We ran r2SCAN+rVV10 on cubic MgTe (Pa-3, #205) and found that its density is 4.11 g/cc, its E$_{compound}$ − E$_{competing}$ phases is 83 meV per atom and its cohesive energy is 3.11 eV per atom. As measured, MgTe (phase not stated) has a cohesive energy of 2.86 eV per atom (heats of formation). As measured, MgTe (wurtzite, P63mc) has a density of 3.85 g/cm³.
When rhombohedral In$_{2}$GaAlAs$_{4}$ (R3m, #160) is calculated with r2SCAN+rVV10, the density is 5.14 g/cc.
When γ-InSe (R3m, #160) is calculated with r2SCAN+rVV10, the density is 5.47 g/cc, the E$_{compound}$ − E$_{competing}$ phases is -42 meV per atom and the cohesive energy is 3.33 eV per atom. Experiment gives InSe (R3m) a density of 5.59 g/cm³ (rhombohedral).
We ran r2SCAN on hexagonal La$_{4}$Be$_{63}$Si$_{4}$ (P-6, #174) and found that its density is 2.86 g/cc, its E$_{compound}$ − E$_{competing}$ phases is 67 meV per atom, its cohesive energy is 3.91 eV per atom and its density of states at the Fermi energy is 0.16 per eV per atom.
When orthorhombic Ir$_{4}$GaB$_{3}$ (Pmmm, #47) is calculated with r2SCAN, the density is 15.03 g/cc, the E$_{compound}$ − E$_{competing}$ phases is 232 meV per atom, the cohesive energy is 6.29 eV per atom and the density of states at the Fermi energy is 0.29 per eV per atom.
We ran r2SCAN on Fe3Ge4As3 (Im-3m) and found that its density is 7.86 g/cc, its E$_{compound}$ − E$_{competing}$ phases is 162 meV per atom and its cohesive energy is 3.72 eV per atom.
We ran r2SCAN on trigonal NiZr$_{2}$Te$_{4}$ (P-3m1, #164) (non-spin-polarized) and found that its density is 5.98 g/cc, its cohesive energy is 4.47 eV per atom and its density of states at the Fermi energy is 0.174 per eV per atom.
We ran r2SCAN+rVV10 on orthorhombic AcSCl (Pnma, #62) and found that its density is 6.05 g/cc and its cohesive energy is 5.48 eV per atom.